Calculated properties

Task: estimate the r2SCAN with HSE06 band edges result for Zn on Cu's site in stannite Cu2ZnSiS4 in I-42m (in the growth that favours it most) (remark: further charges may be stable).
Answer: formation energy with Fermi level in mid gap 0.83 eV

Task: estimate the r2SCAN with HSE06 band edges result for a N atom occupying an O lattice site ($\mathrm{N_{O}}$) in SiO$_{2}$ in No. 122 (at the allowed chemical potentials that minimize its formation energy).
Answer: formation energy with Fermi level in mid gap 2.58 eV

Q: What does r2SCAN with HSE06 band edges give for Ge on Si's site in TiFeRuSi in F-43m (in the growth that favours it most)?
A: The formation energy with Fermi level in mid gap is 0.35 eV.

Task: estimate the r2SCAN+rVV10 with HSE06 band edges result for H in an interstitial position ($\mathrm{H_{i}}$) in Ba$_{3}$In$_{2}$P$_{4}$ (barium indium phosphide) in No. 15 (at the allowed chemical potentials that minimize its formation energy).
Answer: formation energy with Fermi level in mid gap 0.84 eV

Q: What does r2SCAN+rVV10 with HSE06 band edges give for a F atom occupying a Te lattice site ($\mathrm{F_{Te}}$) in ordered Sr$_{0.25}$Ca$_{0.75}$Te in No. 65 (4h position, fractional coordinates 0.26, 0, 0.5, optimal growth conditions for forming this defect)?
A: The formation energy with Fermi level in mid gap is 0.35 eV.

Q: What does r2SCAN with HSE06 band edges give for Ca vacancy in CaZnO2 in Pna21 (in the growth that favours it most)?
A: The formation energy with Fermi level in mid gap is 1.97 eV.

Q: What does r2SCAN with HSE06 band edges give for a Sb atom occupying a Ge lattice site ($\mathrm{Sb_{Ge}}$) in BeGeN$_{2}$ in No. 33 (μ$_{i}$ fixed by the host's decomposition phases) (remark: further charges may be stable)?
A: The formation energy with Fermi level in mid gap is 3.06 eV.

Task: estimate the r2SCAN with HSE06 band edges result for a Ga vacancy ($\mathrm{V_{Ga}}$) in inverse spinel MgGa$_{2}$O$_{4}$ in No. 74 (4a (0, 0, 0), allowed μ$_{i}$ giving the lowest defect ΔH$_{f}$).
Answer: formation energy with Fermi level in mid gap 4.72 eV

Q: What does r2SCAN with HSE06 band edges give for a Ge vacancy ($\mathrm{V_{Ge}}$) in Cd$_{2}$GeP$_{4}$ in No. 62 (at the allowed chemical potentials that minimize its formation energy) (remark: further charges may be stable)?
A: The formation energy with Fermi level in mid gap is 1.59 eV.

Q: What does r2SCAN+rVV10 with HSE06 band edges give for a Zn vacancy ($\mathrm{V_{Zn}}$) in ordered Cd$_{0.5}$Zn$_{0.5}$Te in No. 156 (at the allowed chemical potentials that minimize its formation energy)?
A: The formation energy with Fermi level in mid gap is 0.55 eV.

Q: What does r2SCAN with HSE06 band edges give for a Ge atom occupying an As lattice site ($\mathrm{Ge_{As}}$) in SrGa$_{2}$As$_{2}$ (strontium gallium arsenide) in No. 10 (Wyckoff 2m, x = 0.45, y = 0, z = 0.25, optimal growth conditions for forming this defect)?
A: The formation energy with Fermi level in mid gap is 0.04 eV.

Q: What does r2SCAN+rVV10 with HSE06 band edges give for a F atom occupying an O lattice site ($\mathrm{F_{O}}$) in C$_{6}$H$_{3}$Cl$_{2}$OTl in No. 14 (μ$_{i}$ fixed by the host's decomposition phases)?
A: The formation energy with Fermi level in mid gap is 1.56 eV.